DFT results

Sr₂RuNbO₆ (I4/m, #87) was studied in DFT-PBE, where its density of states within about 0.2 eV of the Fermi energy equals 0.318 states/eV per atom, its spin polarization around the Fermi energy equals -82.30 % and its highest spin moment of any atom equals 0.796 μB.
Sr₃Zr₃In₂N₂ (P4̄m2, #115) ((001) biaxial strain, ε∥ = +2.4%, ε⊥ = 0) was studied in DFT-PBEsol, where its density of states within about 0.2 eV of the Fermi energy equals 0.654 states/eV per atom, its strain energy per atom equals 13.44 meV per atom and its ⟨σ∥⟩ (tension positive) equals 3.848 GPa.
Ta₂WRu (P4/mmm, #123) (-3% [110] uniaxial strain) was studied in DFT-PBEsol, where its density of states within about 0.2 eV of the Fermi energy equals 0.431 states/eV per atom, its strain energy per atom equals 13.22 meV per atom and its uniaxial stress (+ tensile, − compressive) equals -8.793 GPa.
InPbTe (R3̄m, #166) (pressurized to 4.5 GPa) was studied in rev-vdW-DF2, where its density of states within about 0.2 eV of the Fermi energy equals 0.226 states/eV per atom.
germanium carbide (Cm, #8) was studied in LAK, where its density of states within about 0.2 eV of the Fermi energy equals 0.146 states/eV per atom.
Within DFT-r2SCAN, CoNiGe₂ (Pmm2, #25) (lattice fixed to that of CoNiSn₂) is found to have a density of states within about 0.2 eV of the Fermi energy of 0.307 states/eV per atom, a ⟨vF⟩ of 4.218 10⁵ m/s, a spin polarization around the Fermi energy of 50.35 % and a highest spin moment of any atom of 1.594 μB.
Within vdW-DF-C09, D022 NbPd₃ (under biaxial strain of -1.6% in the (100) plane) is found to have a density of states within about 0.2 eV of the Fermi energy of 0.487 states/eV per atom and a ⟨vF⟩ of 4.515 10⁵ m/s.
La₂NiSiS₆ (P4/mmm, #123) (pressurized to 5 GPa) was studied in DFT (LDA), where its density of states within about 0.2 eV of the Fermi energy equals 0.346 states/eV per atom.
Within DFT-PBEsol, ZrNbN₂ (P4/mmm, #123) (under biaxial strain of -3.6% in the (110) plane) is found to have a density of states within about 0.2 eV of the Fermi energy of 0.405 states/eV per atom and a ⟨vF⟩ of 8.623 10⁵ m/s.
Within DFT-PBE, ZrNb₃C₄ (R3̄m, #166) (under biaxial strain of +1.5% in the (0001) plane) is found to have a density of states within about 0.2 eV of the Fermi energy of 0.348 states/eV per atom, a strain energy per atom of 8.743 meV per atom and a ⟨σ∥⟩ (tension positive) of 8.023 GPa.
MnSnBi (Fmmm) (-0.75% biaxial strain in the (010) plane) was studied in WC, where its density of states within about 0.2 eV of the Fermi energy equals 0.618 states/eV per atom, its spin polarization around the Fermi energy equals -17.68 % and its highest spin moment of any atom equals 3.188 μB.
Within DFT-PBE, Ba2Pd4PAs3 (P4mm) (remark: doubtful) is found to have a density of states within about 0.2 eV of the Fermi energy of 0.406 states/eV per atom.
Within LDA (VWN), TaMo (Pm3̄m, #221) is found to have a density of states within about 0.2 eV of the Fermi energy of 0.580 states/eV per atom and a ⟨vF⟩ of 8.204 10⁵ m/s.
SnSi₇ (P3m1, #156) was studied in WC, where its density of states within about 0.2 eV of the Fermi energy equals 0.098 states/eV per atom.
ZrSi3C2Ge2 (R3m) (at 8 GPa) was studied in DFT-PBE, where its density of states within about 0.2 eV of the Fermi energy equals 0.345 states/eV per atom.
Within RPBE, NbOTe (Pmn2₁, #31) is found to have a density of states within about 0.2 eV of the Fermi energy of 0.636 states/eV per atom.
Within DFT-r2SCAN, RuPtInSb (Cm, #8) (under biaxial strain of +2.4% in the (001) plane) is found to have a density of states within about 0.2 eV of the Fermi energy of 0.441 states/eV per atom, a strain energy per atom of 16.49 meV per atom and a ⟨σ∥⟩ (tension positive) of 5.423 GPa.
AuIn (P4/mmm, #123) was studied in DFT (LDA), where its density of states within about 0.2 eV of the Fermi energy equals 0.304 states/eV per atom and its ⟨vF⟩ equals 11.92 10⁵ m/s.
CoNiSi (F4̄3m, #216) (lattice fixed to that of PtNiSi) was studied in DFT-PBEsol, where its density of states within about 0.2 eV of the Fermi energy equals 1.752 states/eV per atom, its ⟨vF⟩ equals 1.780 10⁵ m/s, its spin polarization around the Fermi energy equals -68.86 % and its highest spin moment of any atom equals 1.443 μB.
AgAsSe₂ (R3̄m, #166) was studied in DFT-r2SCAN (remark: doubtful), where its density of states within about 0.2 eV of the Fermi energy equals 0.077 states/eV per atom.
W₂MoGeSi₅ (Cm, #8) (-3% [001] uniaxial strain) was studied in DFT-PBE, where its density of states within about 0.2 eV of the Fermi energy equals 0.144 states/eV per atom, its strain energy per atom equals 14.30 meV per atom and its uniaxial stress (+ tensile, − compressive) equals -11.05 GPa.
Within DFT (LDA), TaMo₃C₄ (Pm3̄m, #221) (lattice fixed to that of TaV₃C₄) (remark: doubtful) is found to have a density of states within about 0.2 eV of the Fermi energy of 0.499 states/eV per atom.
InVSe₄ (Cmmm, #65) (pressurized to 5 GPa) was studied in DFT-r2SCAN, where its density of states within about 0.2 eV of the Fermi energy equals 0.504 states/eV per atom, its spin polarization around the Fermi energy equals 28.25 % and its highest spin moment of any atom equals 1.207 μB.
Within DFT-r2SCAN, Sr₂ZnBi₂ (Ibam, #72) (+2.4% [001] uniaxial strain) (remark: doubtful) is found to have a density of states within about 0.2 eV of the Fermi energy of 0.038 states/eV per atom.
PrHg₂ (P6/mmm, #191) (+2.4% shear deformation between [11̄00] and [0001]) was studied in DFT-PBE (remark: not the ground state), where its density of states within about 0.2 eV of the Fermi energy equals 1.910 states/eV per atom, its ⟨vF⟩ equals 1.580 10⁵ m/s, its spin polarization around the Fermi energy equals 78.66 %, its highest spin moment of any atom equals 2.255 μB, its strain energy per atom equals 0.710 meV per atom and its τ equals 0.387 GPa.
Within r2SCAN+rVV10, NaGaS2 (P-6m2) (on the lattice of InGaS2) is found to have a density of states within about 0.2 eV of the Fermi energy of 0.626 states/eV per atom.
B2 ZrRu was studied in DFT-r2SCAN, where its density of states within about 0.2 eV of the Fermi energy equals 0.253 states/eV per atom.
Within DFT-PBE, Sr₂TiRuO₆ (I4/m, #87) (under biaxial strain of +0.8% in the (001) plane) is found to have a density of states within about 0.2 eV of the Fermi energy of 0.250 states/eV per atom, a spin polarization around the Fermi energy of -78.89 %, a highest spin moment of any atom of 1.371 μB, a strain energy per atom of 1.291 meV per atom and a ⟨σ∥⟩ (tension positive) of 2.350 GPa.
Within DFT-PBEsol, WRuIrCo (Pmmm, #47) (-1.5% [100] uniaxial strain) is found to have a density of states within about 0.2 eV of the Fermi energy of 0.528 states/eV per atom, a ⟨vF⟩ of 4.663 10⁵ m/s, a strain energy per atom of 3.401 meV per atom and a uniaxial stress (+ tensile, − compressive) of -5.438 GPa.
NbW₂Mo₃ (C2/m, #12) (under biaxial strain of -1.6% in the (001) plane) was studied in DFT-PBE, where its density of states within about 0.2 eV of the Fermi energy equals 0.477 states/eV per atom.
Within RPBE, Ba₂BiNbO₆ (P4/mmm, #123) is found to have a density of states within about 0.2 eV of the Fermi energy of 0.113 states/eV per atom.
Within DFT-PBEsol, BiTe₃ (R3m, #160) is found to have a density of states within about 0.2 eV of the Fermi energy of 0.692 states/eV per atom.